[LAK on r2SCAN geometries] Si-substituted GaN (P63mc, Ga-site dopant fraction 6.25%, dopant concentration 2.7×10²¹ cm⁻³), periodic neutral impurities, r2SCAN lattice of the undoped host, spin-orbit coupling neglected (remark: not checked against measurements): Fermi level above the conduction band edge (undoped host with as many electrons in rigid bands) = 1.853 eV, density of states at the Fermi level (undoped host with as many electrons in rigid bands) = 3.6e+21 per eV per cm³
[transition-state theory on ωB97M-V//r2SCAN+rVV10] hydroxylated monoclinic ZrO2(-111), with 4.5 bridging OH per nm², tricarbonyl(trimethylenemethane)ruthenium adsorbed on a full inhibitor layer of (dimethylamino)trimethylsilane (bound by SiMe3(NMe2) + H* → SiC3H9* + C2H7N; 3.0 per nm²), less one molecule per cell,, 1.33 nm² cell (remark: not checked against measurements; with estimated vibrations): Arrhenius activation energy of molecular desorption (250 °C) = 0.84 eV, log10 of the rate constant of molecular desorption in s⁻¹ (150 °C) = 7.4, log10 of the rate constant of molecular desorption in s⁻¹ (250 °C) = 9.3, log10 of the rate constant of molecular desorption in s⁻¹ (350 °C) = 10.6
[r2SCAN on r2SCAN+rVV10 geometries] gaseous carbon dioxide (CO2), O atom (bonded to C; one of 2 alike), isolated molecule: Bader charge of O (ground state) = -1.12 e, Bader charge of O (with the core hole, counting its charge) = -0.56 e
[RPBE] diffusion of the W self-interstitial along the (112)[1-10] symmetric tilt grain boundary in C11b WSi2 (remark: not checked against measurements): segregation energy from the same defect in bulk WSi2 (negative if bound) = -6.11 eV
[HSE06 (relaxed in HSE06)] single water molecule introduced into a-InGaZnO4 (remaining whole or reacting to form two -OH groups), at a site beside a void where it rests at charge 0 as two hydroxyls, with O bonded to Ga at 1.87 Å, In at 2.23 Å, and O bonded to Zn at 1.99 Å, In at 2.12 Å, Fermi level at the conduction band minimum, against water vapour (remark: a learned potential made the glass; not checked against measurements, and a related check on crystals missed; without dispersion; one site in one model): formation energy (charge 0) = -0.74 eV
[rev-vdW-DF2//r2SCAN+rVV10] AlMe2Cl adsorbed on hydroxylated bixbyite Y2O3(111), with 3.1 bridging OH per nm², associative (non-dissociative) adsorption at 0.52 nm⁻² (remark: not checked against measurements): adsorption energy (against half a free [AlMe2Cl]2 molecule) = -2.33 eV
[PBEsol + Boltzmann transport with a constant relaxation time] Lu3Ni2Ge3 (Cmcm), r²SCAN geometry, a < b < c setting (remark: the same calculation in r2SCAN missed its lab check on Hall coefficients for a constant mean free path; so anisotropic that a polycrystal's value can lie far from the mean): ordinary weak-field Hall coefficient at 295 K (negative if electron-like) (field along a) = -3.72 ×10⁻¹⁰ m³/C, ordinary weak-field Hall coefficient at 295 K (negative if electron-like) (field along b) = 5.39 ×10⁻¹⁰ m³/C, ordinary weak-field Hall coefficient at 295 K (negative if electron-like) (field along c) = 12.2 ×10⁻¹⁰ m³/C, ordinary weak-field Hall coefficient at 295 K (negative if electron-like) (averaged over directions) = 4.64 ×10⁻¹⁰ m³/C
[HSE06//r2SCAN+rVV10] initially bare Si0.5Ge0.5(100), with buckled dimers (p(2×2)), after adsorbing 1.6 F per nm², reaction HF(g) → F(surface) + 1/2 H2(g), 1.23 nm² cell (remark: r2SCAN+rVV10 missed its lab check on metals; one random arrangement of the alloy): mean reaction energy (from zero up to this coverage) = -1.60 eV
[HSE06 + Boltzmann transport with a constant mean free path] SrZn5 (Pnma), relaxed using the r2SCAN functional, b the shortest axis and a the longest (remark: not checked against measurements): transverse orbital magnetoresistance Δρ/ρ (averaged over three axes, with field times mean free path at 100 T nm) = 5.4 %, transverse orbital magnetoresistance Δρ/ρ (averaged over three axes, with field times mean free path at 1000 T nm) = 93 %, longitudinal orbital magnetoresistance Δρ/ρ (averaged over three axes, with field times mean free path at 100 T nm) = 3.0 %, longitudinal orbital magnetoresistance Δρ/ρ (averaged over three axes, with field times mean free path at 1000 T nm) = 38 %
[r2SCAN+rVV10//rev-vdW-DF2] reaction H2* + Br* → HBr* + H* on Si-terminated C49-TiSi2(021) (axes a < c < b) (remark: the same calculation in rev-vdW-DF2 missed its lab check): activation barrier from the separately adsorbed reactants = 1.47 eV
[r2SCAN on HSE06 geometries] silicon, C_i, charge -1, spin 1/2, about Cs symmetry, nucleus: Si with 1 C at 1.80 Å and 3 Si at 2.33 to 2.44 Å, 3.02 Å from the atom with the most spin: net spin on the atom (in its Voronoi cell) = 0.017 electrons
[PBE0-D3(BJ)/SMD//B3LYP-D4] HCl-mediated Mo–O bond scission in the MoO3 model cluster MoO2(OH)-OMoO2OH in water, extra explicit H2O: 3, etchant: 1 mol/L, preassociated, pathway: metal binds incoming ligand first (remark: this method missed its lab check; the metal has fewer neighbors than in many solids, so may react far more easily than its film; the metal may hold too few waters; ωB97M-V's barriers on metals are below measured ones; forms with a further bridge, which can be much lower, were left out): Gibbs energy barrier at 25 °C (largest rise from the reactants or any minimum reached first) = 82.9 kJ/mol, log10 of the Eyring rate per bond in s⁻¹ (25 °C, 1 mol/L of preassociated etchant) = -1.7
[r2SCAN+rVV10] HfO2:(Gd,F) in the polar Pca2₁ phase, 6.25% cation-site Gd and 3.12% anion-site F, no applied stress, one SQS realization with cell contents Hf30Gd2O62F2: density = 10.333 g/cm³, effective polar phonon frequency = 305 cm-1
[transition-state theory on HSE06-D3(BJ)//r2SCAN+rVV10] a-HfO2 (6.7 OH/nm²), reaction O-H* + SiMe3(NMe2) → O-SiMe3* + HNMe2 (SiMe3(NMe2) = (dimethylamino)trimethylsilane), 1.19 nm² slab cell, gas phase at 10 Pa (remark: r2SCAN+rVV10 missed its lab check on sticking probabilities; one patch of a glass that a learned potential made): Arrhenius activation energy of the reaction from the adsorbed state (250 °C) = 0.86 eV, log10 of the rate constant of the reaction from the adsorbed state in s⁻¹ (250 °C) = 3.6, log10 of the reverse rate constant in s⁻¹ (250 °C) = 2.4, log10 of the reaction probability per collision (250 °C) = -4.8
[DFT-r2SCAN] Cl on O's site in a stack of amorphous SiO2 between TaN(001) electrodes with 4.0 more O per nm², 2.5 Å from the electrode's outer plane at interface 1, at a site bonded to 1 Si + 1 Ta, 8.0×10¹³ per cm² (remark: one site in one model; only its sign was checked against measurements): shift of the electron barrier (positive if the effective work function rises) = -0.41 eV
[HSE06 on r2SCAN geometries] In-Ga-Zn oxide (amorphous, 3:1:2 metal atomic ratio), O atom (bonded to 2 In and 1 Zn; 3.21 Å from the defect) at an O vacancy holding one H (charge +1; as H on metal; the missing O was bonded to 3 In; nearest metals In at 2.0 Å, In at 2.0 Å, In at 2.2 Å, Ga at 3.5 Å and Zn at 3.7 Å) (remark: such values missed their lab check; a learned potential made the glass): quadrupole coupling C_Q of ¹⁷O = 3.57 MHz
[BEEF-vdW on rev-vdW-DF2 geometries] clean Mo(110) single-crystal surface, ordered monolayer of the amine C10H6F17N (R-NH2 → RNH2*, R = 1H,1H,2H,2H-perfluorodecyl), coverage 3.58 molecules nm⁻², 1 per surface cell (remark: not checked against measurements): reaction energy per molecule (from the uncoated surface and the gas, negative if favourable) = -1.61 eV, work function of the uncoated surface = 4.79 eV
[DFT-r2SCAN] dizirconium silicide (I4/mcm), V_Si: relaxation volume (192-site supercell) = -3.9 Å³, distance from the vacant site to the nearest Si atom = 2.71 Å
[DFT-r2SCAN] In-Ga-Zn oxide (amorphous, 2:1:1 metal atomic ratio), Zn atom (bonded to 4 O; 3.82 Å from the defect) at interstitial H (charge -1; as H on metal; nearest metals Zn at 1.6 Å, In at 2.1 Å, Ga at 2.7 Å, Zn at 2.8 Å and In at 3.2 Å) (remark: such values missed their lab check; a learned potential made the glass; usually not the lowest form at this charge): quadrupole coupling C_Q of ⁶⁷Zn = 35.7 MHz, field-gradient asymmetry η = 0.49
[ωB97M-V/SMD//B3LYP-D4 with no outer waters] [MoO2(C6H4O2)(OH)(H2O)]⁻ in aqueous solution, distorted octahedral, singlet, ligand bound by 2 phenolic O; ligand, in any protonation state: catecholate: HOMO energy = -7.719 eV, LUMO energy (may be a diffuse state) = 0.266 eV, continuum solvation energy = -265.7 kJ/mol, dipole moment (about the center of mass) = 8.28 D
[HSE06-D3(BJ)//r2SCAN+rVV10 with a ωB97M-V cluster correction] β-Si3N4(0001) with 6.0 NH2 and 6.0 NH per nm², etch step (*N)2(*NH)Si(OH) + H2O(g) → (*N)2Si(OH)2···*NH2 (H2O adding across the Si-N back bond (to *NH)), 1.50 nm² cell (remark: not checked against measurements): adsorption energy before reaction (negative if bound) = -0.52 eV, reaction energy (from the separated reactants to the product) = 1.05 eV
[r2SCAN+rVV10] orthorhombic (Pca2_1) Hf0.5Zr0.5O2(001) ferroelectric capacitor with W(110) electrodes at zero bias, 8 cation planes thick, ordered alloy, bcc W strained to fit the film, abrupt single-domain model, polarization counted from cubic fluorite, with 1/6 O added for each outermost cation at its top interface, polarized away from the top interface, at the interface that the polarization points away from (remark: not checked against measurements): areal density of contacts from the film's O to the electrode's W = 20.2 per nm², shortest length of contacts from the film's O to the electrode's W = 1.95 Å, mean length of contacts from the film's O to the electrode's W = 2.16 Å, areal density of contacts from the film's Hf to the electrode's W = 12.6 per nm², shortest length of contacts from the film's Hf to the electrode's W = 2.90 Å, mean length of contacts from the film's Hf to the electrode's W = 3.50 Å
[LAK on r2SCAN geometries] Ga2O3 with an amorphous structure, O atom (neighbours Ga at 1.88 Å (which has 5 O), Ga at 1.89 Å (3 O), Ga at 1.95 Å (6 O); 3.36 Å from the defect) at an O vacancy (charge +1; the missing O was bonded to 2 Ga; nearest metals Ga at 1.9 Å, Ga at 2.9 Å, Ga at 3.1 Å, Ga at 3.4 Å and Ga at 3.5 Å) (remark: not checked against measurements; a learned potential made the glass; this form is never the stable one in HSE06): isotropic ¹⁷O hyperfine coupling = -49.2 MHz, principal ¹⁷O hyperfine value (smallest in size) = -35.6 MHz, principal ¹⁷O hyperfine value (middle in size) = -35.8 MHz, principal ¹⁷O hyperfine value (largest in size) = -76.2 MHz
[PBEsol on rescaled r2SCAN geometries] HfN (Fm-3m), H trapped at a vacancy of N, H next to 6 Hf, including the vacancy's formation, H taken from H2 gas, removed N referred to the pure element (remark: not checked against measurements): solution energy (without zero-point energy) = 2.99 eV, solution energy (with zero-point energy from r2SCAN) = 3.00 eV